Calculated properties

Calculations on F2 on fully dehydroxylated α-quartz SiO2(0001), closed by siloxane bridges (undissociated, 0.70 molecules/nm²) with r2SCAN+rVV10 yield a net Bader charge on the adsorbate of -0.01 e and a vacuum level shift on adsorption of 0.02 eV. With B3LYP-D4/C-PCM with no outer waters, we obtain for [Mn(C3H4N2)(OH)(H2O)4]+ in water (distorted octahedral, sextet, ligand bound by 1 ring N, protonated at ring N; ligand, in any protonation state: imidazole) a O-H bond length of the most positive H of 0.971 Å, a zero-point energy of 471.6 kJ/mol and a coordination number of Mn of 6. With HSE06 on r2SCAN+rVV10 geometries, we obtain for wurtzite AlN with Zn on 8.33% of the cation sites and Zr on 8.33% of the cation sites (stress-free, one quasi-random Al40Zn4Zr4N48 cell, lowest unconstrained path found for polarization reversal in 48 formula units) a calculated band gap (at the transition state) of 3.34 eV. With HSE06 on r2SCAN geometries, we obtain for an O atom (bonded to 2 In and 1 Zn; 3.75 Å from the defect) at an O vacancy holding two H (charge +2; as one H on metal and a hydroxyl; the missing O was bonded to 2 In, 1 Ga and 1 Zn; nearest metals Zn at 1.9 Å, In at 2.2 Å, Ga at 2.4 Å, In at 2.6 Å and Zn at 3.2 Å) in amorphous In-Ga-Zn-O (In:Ga:Zn = 2:1:2) (remark: such values missed their lab check; a learned potential made the glass) a quadrupole coupling C_Q of ¹⁷O of 5.30 MHz.